DFT results

r2SCAN+rVV10 run on Tl2MnZr2Se6 (space group C2/m) finished: avg. Bader vol. (Tl) = 30.5 Å^3, avg. Bader vol. (Mn) = 12.4 Å^3, avg. Bader vol. (Zr) = 13.4 Å^3, avg. Bader vol. (Se) = 32.2 Å^3
r²SCAN run on Pr2ThS5 (space group Pnma) finished: avg. Bader vol. (Pr) = 19.6 Å^3, avg. Bader vol. (Th) = 19.9 Å^3, avg. Bader vol. (S) = 26.6 Å^3
r2SCAN+U run on CoAlOsO6 (space group P-31c) finished: avg. Bader vol. (Co) = 9.0 Å^3, avg. Bader vol. (Al) = 3.1 Å^3, avg. Bader vol. (Os) = 9.4 Å^3, avg. Bader vol. (O) = 11.6 Å^3
r2SCAN+rVV10 run on Ba4RhCu (space group P2/m) finished: avg. Bader vol. (Ba) = 44.5 Å^3, avg. Bader vol. (Rh) = 41.0 Å^3, avg. Bader vol. (Cu) = 40.1 Å^3
r²SCAN run on HfZrAu (space group P4/mmm) finished: avg. Bader vol. (Hf) = 18.5 Å^3, avg. Bader vol. (Zr) = 17.0 Å^3, avg. Bader vol. (Au) = 25.2 Å^3
r2SCAN+rVV10 run on Sn2TeSe3 (space group Pm) finished: avg. Bader vol. (Sn) = 17.7 Å^3, avg. Bader vol. (Te) = 36.7 Å^3, avg. Bader vol. (Se) = 31.9 Å^3
r2SCAN+U run on Ba2CuUO6 (space group I4/m) finished: avg. Bader vol. (Ba) = 22.7 Å^3, avg. Bader vol. (Cu) = 9.4 Å^3, avg. Bader vol. (U) = 13.6 Å^3, avg. Bader vol. (O) = 13.4 Å^3
r2SCAN+rVV10 run on GaSb4Te7 (space group P-3m1) finished: avg. Bader vol. (Ga) = 18.1 Å^3, avg. Bader vol. (Sb) = 25.6 Å^3, avg. Bader vol. (Te) = 36.5 Å^3
r2SCAN+U run on Tl3UBr6 (space group P21/c) finished: avg. Bader vol. (Tl) = 33.8 Å^3, avg. Bader vol. (U) = 22.8 Å^3, avg. Bader vol. (Br) = 41.4 Å^3
r2SCAN+rVV10 run on C6H8MnO4 (space group C2/c) finished: avg. Bader vol. (Mn) = 9.9 Å^3, avg. Bader vol. (H) = 7.2 Å^3, avg. Bader vol. (C) = 7.3 Å^3, avg. Bader vol. (O) = 15.0 Å^3
r²SCAN run on AcHfIrO6 (space group P312) finished: avg. Bader vol. (Ac) = 22.8 Å^3, avg. Bader vol. (Hf) = 10.0 Å^3, avg. Bader vol. (Ir) = 11.4 Å^3, avg. Bader vol. (O) = 14.8 Å^3
r2SCAN+rVV10 run on Rb3Ac3PuS8 (space group R-3m) finished: avg. Bader vol. (Rb) = 29.0 Å^3, avg. Bader vol. (Ac) = 25.5 Å^3, avg. Bader vol. (Pu) = 19.3 Å^3, avg. Bader vol. (S) = 36.5 Å^3
r2SCAN+rVV10 run on C22H15NOS (space group P-1) finished: avg. Bader vol. (C) = 10.3 Å^3, avg. Bader vol. (H) = 6.6 Å^3, avg. Bader vol. (O) = 13.9 Å^3, avg. Bader vol. (N) = 16.1 Å^3, avg. Bader vol. (S) = 24.6 Å^3
r²SCAN run on Y3Cu2Al4 (space group C2/m) finished: avg. Bader vol. (Y) = 16.4 Å^3, avg. Bader vol. (Cu) = 24.6 Å^3, avg. Bader vol. (Al) = 20.9 Å^3
r²SCAN run on Na3AlCr2S6 (space group C2/m) finished: avg. Bader vol. (Na) = 8.9 Å^3, avg. Bader vol. (Al) = 4.7 Å^3, avg. Bader vol. (Cr) = 9.8 Å^3, avg. Bader vol. (S) = 27.2 Å^3
r2SCAN+rVV10 run on La3C2Br3 (space group C2221) finished: avg. Bader vol. (La) = 22.6 Å^3, avg. Bader vol. (C) = 15.4 Å^3, avg. Bader vol. (Br) = 37.2 Å^3
r²SCAN run on CrMnNiGa (space group F-43m) finished: avg. Bader vol. (Cr) = 11.9 Å^3, avg. Bader vol. (Mn) = 11.8 Å^3, avg. Bader vol. (Ni) = 13.5 Å^3, avg. Bader vol. (Ga) = 14.0 Å^3
r²SCAN run on Rh2TaGa (space group I4/mmm) finished: avg. Bader vol. (Rh) = 16.7 Å^3, avg. Bader vol. (Ta) = 12.8 Å^3, avg. Bader vol. (Ga) = 12.4 Å^3
r²SCAN run on NaCu3O2 (space group Ibam) finished: avg. Bader vol. (Na) = 7.6 Å^3, avg. Bader vol. (Cu) = 14.7 Å^3, avg. Bader vol. (O) = 12.2 Å^3
r²SCAN run on Ag3Au2Zn8 (space group R-3m) finished: avg. Bader vol. (Ag) = 18.4 Å^3, avg. Bader vol. (Au) = 21.4 Å^3, avg. Bader vol. (Zn) = 13.7 Å^3
r2SCAN+rVV10 run on C8H22I6N2 (space group P-1) finished: avg. Bader vol. (C) = 8.3 Å^3, avg. Bader vol. (H) = 5.9 Å^3, avg. Bader vol. (N) = 13.3 Å^3, avg. Bader vol. (I) = 47.5 Å^3
r²SCAN run on CoPd12Cu6 (space group R-3) finished: avg. Bader vol. (Co) = 10.9 Å^3, avg. Bader vol. (Pd) = 15.3 Å^3, avg. Bader vol. (Cu) = 11.3 Å^3
r²SCAN run on Y3MgNi14 (space group R3m) finished: avg. Bader vol. (Y) = 14.1 Å^3, avg. Bader vol. (Mg) = 5.9 Å^3, avg. Bader vol. (Ni) = 13.9 Å^3
r²SCAN run on BaAg2Ga5 (space group Immm) finished: avg. Bader vol. (Ba) = 26.4 Å^3, avg. Bader vol. (Ag) = 22.0 Å^3, avg. Bader vol. (Ga) = 19.6 Å^3
r2SCAN+rVV10 run on C6H12Li2O12S2 (space group P-1) finished: avg. Bader vol. (Li) = 3.1 Å^3, avg. Bader vol. (H) = 2.4 Å^3, avg. Bader vol. (C) = 9.7 Å^3, avg. Bader vol. (O) = 16.4 Å^3, avg. Bader vol. (S) = 5.0 Å^3
r²SCAN run on Sr3Au3Zn8 (space group C2/m) finished: avg. Bader vol. (Sr) = 18.2 Å^3, avg. Bader vol. (Au) = 27.9 Å^3, avg. Bader vol. (Zn) = 18.0 Å^3
r²SCAN run on Ti2Pt3Cu3 (space group R32) finished: avg. Bader vol. (Ti) = 9.4 Å^3, avg. Bader vol. (Pt) = 19.6 Å^3, avg. Bader vol. (Cu) = 12.3 Å^3
r²SCAN run on BaSr2TeO6 (space group P21/c) finished: avg. Bader vol. (Ba) = 23.6 Å^3, avg. Bader vol. (Sr) = 17.3 Å^3, avg. Bader vol. (Te) = 8.6 Å^3, avg. Bader vol. (O) = 15.4 Å^3
r²SCAN run on ErPdTl (space group P-62m) finished: avg. Bader vol. (Er) = 16.3 Å^3, avg. Bader vol. (Pd) = 22.9 Å^3, avg. Bader vol. (Tl) = 25.2 Å^3
r²SCAN run on Ti5Nb2Au (space group I4/mmm) finished: avg. Bader vol. (Ti) = 12.9 Å^3, avg. Bader vol. (Nb) = 22.4 Å^3, avg. Bader vol. (Au) = 26.7 Å^3
r2SCAN+rVV10 run on Tl3Pu2O7 (space group Cmmm) finished: avg. Bader vol. (Tl) = 25.7 Å^3, avg. Bader vol. (Pu) = 14.0 Å^3, avg. Bader vol. (O) = 13.7 Å^3
r²SCAN run on MnFe2 (space group Immm) finished: avg. Bader vol. (Mn) = 11.9 Å^3, avg. Bader vol. (Fe) = 12.8 Å^3